DFT results

bilayer of SnSSe (S-Sn-Se from the bottom) on SnSSe (Se-Sn-S from the bottom) with its upper layer shifted 5/12 of the cell's long diagonal from AcB BaC stacking, sites lettered from the bottom, anions in capitals, AcB CbA is at 1/3; r2SCAN+rVV10 (remark: not checked against measurements); energy relative to AcB CbA stacking 7.76 meV per unit cell; interlayer spacing between the facing atomic planes 3.155 Å
amorphous HfO2 on an amorphous SiO2 substrate, Si atom (bonded to 4 O at 1.61 to 1.67 Å; 2.6 Å from the defect's centre; 0.2 Å into the amorphous HfO2 from the interface) at interstitial H (charge +1; 0.9 Å into the amorphous SiO2 from the interface) in a stack; PBEsol ΔSCF on HSE06 geometries (remark: atoms' shifts narrowly missed their lab check; one small model of the interface; the frozen core made Si's shifts 12% too large in test molecules; includes this model's interface dipole); core-level Si 2p binding-energy shift (relative to the mean line inside the amorphous SiO2 without the defect) 0.05 eV; initial-state part of the Si 2p shift (relative to the mean line inside the amorphous SiO2 without the defect) 0.51 eV; final-state (screening) part of the Si 2p shift (relative to the mean line inside the amorphous SiO2 without the defect) -0.46 eV
antipolar orthorhombic (Pbca) HfO2 with Be on 3.12% of the cation sites and compensating vacancies on 1.56% of the O sites, clamped to the polar phase's (001) plane at 0% biaxial strain, in its own lowest orientation, one quasi-random Hf31BeO63 cell; DFT-LDA (remark: not checked against measurements); energy relative to the polar Pca21 film -12.5 meV per formula unit
monolayer of MoS2, then modified (added O: 8.6 per nm²), recoil ejection of SO from the surface, kick along the outward normal to the group SO as a whole, which has 2 S-O bonds to the surface and whose S lies 3.25 Å below the highest atom, 1.40 nm² cell at 0 K, one trajectory after a recoil of 3.075 eV, the departing fragment being the kicked atoms with any ligands that hung on them, less any that have broken away; r2SCAN molecular dynamics (remark: may be off, as the trajectory didn't conserve energy well); magnetic moment within the departing fragment's atomic spheres (at 15.52 fs) 0.04 μB; magnetic moment within the departing fragment's atomic spheres (at 33.97 fs) 0.13 μB; magnetic moment within the departing fragment's atomic spheres (at 53.7 fs) 0.22 μB; magnetic moment within the departing fragment's atomic spheres (at 74.37 fs) 0.13 μB; magnetic moment within the departing fragment's atomic spheres (at 95.37 fs) 0.21 μB; magnetic moment within the departing fragment's atomic spheres (at 119.37 fs) 0.10 μB
the aqueous oxidation of the Si-Si bond of Si(BH3⁻)(SiH3)(OH)-SiH3 (a cluster model of silicon with boron) by peracetic acid, 3 further explicit waters, etchant at 1 mol/L, one-step oxidation; ωB97M-V/C-PCM//B3LYP-D4 (remark: this method missed its lab check; the change with temperature is unreliable); log10 of the Eyring rate per bond in s⁻¹ (80 °C, 1 mol/L of etchant) -2.7
the transition state in the aqueous cleavage of the Ti-N bond of TiF3-NH2 (a cluster model of the oxidised surface of a nitride of Ti) by water, 3 further explicit waters, in pure water, hydrolysis; at this point: Ti-N breaks; ωB97M-V/SMD//B3LYP-D4; Ti-N Wiberg bond order (bond to the leaving group) 0.07; intrinsic atomic orbital charge on the central Ti 1.60 e; intrinsic atomic orbital charge on the leaving N -0.85 e
abstraction reaction RhH(CO)4 + CF3 → Rh(CO)4 + CHF3 in the gas phase; ωB97X-D3(BJ); Rh-H distance (reacting bond in the first reactant) 1.58 Å; Rh-H Mayer bond order (reacting bond in the first reactant) 0.78; Hirshfeld charge on the Rh in the first reactant 0.16 e
encounter complex in the gas-phase protolytic reaction of Al(NH2)2Cl with NH3 yielding Al(NH2)3 and HCl, singlet; PW6B95-D3(BJ)//ωB97X-D3(BJ) (remark: not checked against measurements); enthalpy at 298 K relative to the separated reactants -98.7 kJ/mol
Ru(0001)-(2×2) with 0.25 ML of O in hcp sites, surface Ru atom (bonded to O and 9 Ru, and to Ru of the adsorbate; 1.1 Å below the adsorbate-free surface's top heavy atom; one of 2 alike) beside intact adsorbed (benzene)(1,3-cyclohexadiene)ruthenium, coverage 0.99 per nm²; r2SCAN+rVV10 (remark: partly dissociated, with a bond stretched by over 18%; at best metastable, as a reacted form is lower); bond length Ru-O 2.02 Å; shortest bond length Ru-Ru 2.56 Å; longest bond length Ru-Ru 2.86 Å; bond length Ru-Ru (to the adsorbate) 2.94 Å
AlOs (Pm-3m), isolated [111] nanowire with a diameter of 0.45 nm, made, 6 atoms per repeat, as Al3Os3; r2SCAN meta-GGA; mean change in bond length on relaxing from the ideal cut -0.1 %; largest distance between nuclei across the wire 3.0 Å
pristine Cu2O (111) facet, C atom (bonded to 3 F and C; one of 2 alike) of intact adsorbed hexafluoroacetylacetone (enol), coverage 0.81 per nm²; r2SCAN on r2SCAN+rVV10 geometries (remark: another termination may be more stable; the surface is metastable, as it has a lower form; includes a rearrangement of the slab; at best metastable, as a reacted form is lower; less sure, as electrons probably drifted into a level that the hole pulls down); Bader charge of C (with the core hole, counting its charge) 0.90 e; adsorbate's gain of Bader electrons with the core hole (which overstates the charge transfer) 0.28
reaction Al(CH3)(Cp)* → Al(CH3)* + (Cp)* on Al-terminated Ni2Al3(10-11); harmonic transition-state theory on r2SCAN+rVV10//rev-vdW-DF2 (remark: the same calculation in rev-vdW-DF2 missed its lab check on barriers); log10 of the forward rate constant in s⁻¹ (200 °C) 9.5; log10 of the forward rate constant in s⁻¹ (300 °C) 10.2; log10 of the forward rate constant in s⁻¹ (400 °C) 10.7; log10 of the backward rate constant in s⁻¹ (300 °C, per site at unit coverages) 1.5
hexagonal GaN, N–Ge complex (N(i)–Ge(Ga)), net spin 1 μB at charge +1 and 0 μB at charge 0; r2SCAN + one-dimensional multiphonon theory with HSE06 coupling (remark: the carrier changes its orbital on the way; other routes probably dominate; such values missed their lab check badly, and real capture can be far faster); direct multiphonon capture cross-section at 300 K (electron capture at charge +1) 9.1e-17 cm²
amorphous HfO2 on an amorphous InGa3Zn2O8 substrate, O atom (bonded to 1 H at 0.96 Å, 1 Ga at 1.86 Å and 1 Zn at 2.02 Å; bonded to the added H; 0.4 Å into the amorphous InGa3Zn2O8 from the interface) at Si on Ga's site with added H (charge +2; 1.8 Å into the amorphous InGa3Zn2O8 from the interface) in a stack; r2SCAN ΔSCF on HSE06 geometries (remark: atoms' shifts narrowly missed their lab check; one small model of the interface; includes a wider rearrangement of the stack); core-level O 1s binding-energy shift (relative to the mean line inside the amorphous InGa3Zn2O8 without the defect) 1.83 eV
Al3Sc (Pm-3m), L12 structure, in tension along [211], other stresses relaxed; r2SCAN meta-GGA; Young's modulus (at small strain) 198 GPa
an O vacancy near the interface of HfO2/SiO2 on Si(110), 0.1 Å into the amorphous HfO2 from interface 2, the first interface of SiO2 with HfO2, total charge +1, reaction: H in the O vacancy → the vacancy + H on a nearby anion; HSE06 hybrid DFT (remark: one path at one site in one model; an end point may not be fully relaxed; not checked against measurements); forward barrier 3.52 eV; reverse barrier 1.16 eV; reaction energy (final less initial state) 2.36 eV
α-Al2O3, vacancy–Ga complex (V(O)–Ga(Al)), net spin 1 μB at charge +1 and 0 μB at charge 0; HSE06 hybrid DFT (remark: one charge is never the lowest (negative U); such values missed their lab check); emission width at 0 K (electron capture at charge +1) 0.65 eV; emission width at 0 K (hole capture at charge 0) 0.64 eV
the reaction Si2Cl6* → 2 SiCl3* on Co/Si-terminated CoSi(100) precovered with 20.5 Co per nm², 1.17 nm² cell; harmonic transition-state theory on RPBE//rev-vdW-DF2 (remark: the path may rise further; only an estimate, as no saddle converged; may be too fast, as any rise to the separated fragments isn't counted; further bonds break past the saddle); log10 of the reaction probability per collision from the gas (300 °C) -13.9
MoBr4 adsorbed on Mo(110) already carrying 10.7 O adatoms per square nanometre, 1.12 nm² cell; RPBE//rev-vdW-DF2 (remark: the same calculation in rev-vdW-DF2 missed its lab check on clean surfaces; a bond is so stretched that an adsorbate may be little more than its pieces; the layer rearranges into a higher form than its reference, and a lower one may exist; it may split as it lands; an adsorbed state may be short-lived; the layer has a lower arrangement that the search missed); change in adsorption energy from the clean surface (positive if weaker) 3.60 eV
aqueous H2F3⁻ cleavage of the Si-O bond of Si(OH)2-O in a Si(OH)2O(SiH2O)3 ring cluster for SiO2, 3 further explicit waters, etchant at 1 mol/L, associative path; ωB97M-V/C-PCM//B3LYP-D4 (remark: this method missed its lab check); Gibbs energy of the reactant complex relative to the separated reactants (25 °C) 23.8 kJ/mol; Gibbs energy of the first transition state relative to the separated reactants (Si-F forms and H transfer, 25 °C) 49.0 kJ/mol; Gibbs energy of the intermediate relative to the separated reactants (adduct, 25 °C) 39.2 kJ/mol; Gibbs energy of the second transition state relative to the separated reactants (Si-O breaks and H transfer, 25 °C) 49.4 kJ/mol; Gibbs energy of the product complex relative to the separated reactants (25 °C) 8.4 kJ/mol
indium-doped HfO2, monoclinic P21/c polymorph, 6.25% cation-site substitution, 1.56% of O sites vacant as compensation, clamped to the polar phase's (001) plane at 0% biaxial strain, in its own lowest orientation, one quasi-random Hf30In2O63 cell; HSE06 on r2SCAN+rVV10 geometries (remark: not checked against measurements); highest filled level relative to the polar Pca21 film's (aligned at the anions) -0.05 eV; lowest empty level relative to the polar Pca21 film's (aligned at the anions) -0.17 eV
zinc-blende GeSi (F-43m), vacancy–B complex (V(Si)–B(Ge)), an ordered alloy, charge -1, C3v symmetry, local vibrational mode: the 3rd highest of 3, 2-fold degenerate, in a phonon gap; PBEsol at r2SCAN's lattice (remark: its lab check passed, but had no case like this; the ground state's spin is unsure; another spin is lower in r2SCAN); harmonic wavenumber (64-site cell, one k-point) 260 cm-1
adsorbate-free Co(0001), C atom (in C5H16NSi2; bonded to 3 H and Si; one of 5 alike) of reacted SiMe3(NHSiMe3) (split into C5H16NSi2 (on Co) and CH3 (on Co)), coverage 0.68 per nm²; RPBE ΔSCF on r2SCAN+rVV10 geometries (remark: not checked against measurements; other products may be lower); core-level C 1s binding-energy shift (relative to C bonded to 3 H and Si in gaseous SiMe3(NHSiMe3), after adding the adsorbate-free surface's work function) -1.01 eV
rock-salt MgO, Co(i) migration, path: the lowest for long-range travel, charge +1; r2SCAN meta-GGA (remark: not checked against measurements); migration barrier 0.30 eV
amorphous ternary oxide containing indium and zinc in a mole ratio of 1 to 1, O vacancy holding one H (charge 0; as H on metal; the missing O was bonded to 2 In and 1 Zn; nearest metals Zn at 1.9 Å, In at 2.1 Å, In at 2.9 Å, In at 3.2 Å and In at 3.4 Å); HSE06 on r2SCAN geometries (remark: not checked against measurements; a learned potential made the glass; it may ionize in a larger cell; this form is never the stable one in HSE06); standard deviation of the whole ESR pattern from In, Ga and H hyperfine splittings 769.5 mT; standard deviation of the whole ESR pattern from In, Ga and H hyperfine splittings (without the nucleus that adds most) 20.0 mT; participation ratio of the spin (as a share of a cell of about 160 atoms) 0.023
single Mo adatom at a close-packed step of Nb(110); DFT (PBEsol) (remark: the same calculation in r2SCAN+rVV10 missed its lab check on metal adatoms; one such structure, met by chance); adsorption energy from the free atom, once it has entered or rearranged the surface -6.650 eV
h-BN (P63/mmc), C on B's site next to Si on B's site, at the measured lattice, charge +1, C1 symmetry; r2SCAN meta-GGA; mean distance from C to 3 N neighbours (for the defect's C) 1.363 Å; net spin moment 1 μB
In dangling bond (back-bonded to two P and one O) near the HfO2/In-terminated InP(001) interface, 1.0 Å into the InP from interface 2, the lower cation-terminated (001) face of InP against HfO2; TASK (remark: one site in one model; the carrier is trapped on other atoms nearby; a charge may be bound only by the small cell; the same calculation in HSE06 failed its lab check on Si and SiC); effective correlation energy U (charge 0) -0.31 eV
wurtzite OZn (P63mc), As at the O position, net spin 2 μB at charge +1 and 1 μB at charge 0; HSE06 + one-dimensional multiphonon theory (remark: from an extrapolated curve; other routes probably dominate; such values missed their lab check badly, and real capture can be far faster); direct multiphonon capture cross-section at 300 K (electron capture at charge +1) 1.2e-16 cm²; direct multiphonon capture cross-section at 150 K (electron capture at charge +1) 8.8e-17 cm²; direct multiphonon capture cross-section at 450 K (electron capture at charge +1) 1.6e-16 cm²; direct multiphonon capture coefficient at 300 K (electron capture at charge +1) 2.7e-09 cm³/s; activation energy of the capture cross-section near 300 K (electron capture at charge +1) 0.02 eV
amorphous InGaZnO4 with 6.9 OH per nm², band of the O-H stretch of weakly hydrogen-bonded OH bonded to Ga and In (one mode per cell) at the reacting site after the step O-H* + Si(OEt)4 → O-Si(OEt)3* + EtOH, 1.2 nm² cell; DFT (PBEsol) (remark: not checked against measurements; one small patch, and a learned potential made the glass; the product may have lower forms; rough, from few k-points); infrared intensity (per cell, summed over both in-plane directions) 180 km/mol
a-InGaZnO (In:Ga:Zn = 2:1:2), O atom (of a hydroxyl; neighbours Ga at 1.86 Å (which has 4 O), Zn at 2.00 Å (4 O); H at 0.975 Å; 0.97 Å from the defect) at interstitial H (charge +1; as a hydroxyl; nearest metals Ga at 2.4 Å, Zn at 2.4 Å, Ga at 2.9 Å, Zn at 3.0 Å and In at 3.3 Å); r2SCAN with half a core hole (remark: such values missed their lab check; a learned potential made the glass); shift of the onset of the O K-edge absorption (relative to the same atom without the defect) 2.62 eV; shift of the centroid of the O K-edge absorption (relative to the same atom without the defect) 2.06 eV
monoclinic HfO2, S–S complex (S(O)–S(O)), charge +1, spin 1/2, on the O site with 3 Hf at a mean 2.08 Å and the O site with 3 Hf at a mean 2.08 Å, about C1 symmetry; HSE06 hybrid DFT (remark: this charge is never the stable one); net spin on all the Hf atoms 0.09 electrons; net spin on all the O atoms 0.15 electrons; net spin on all the S atoms 0.77 electrons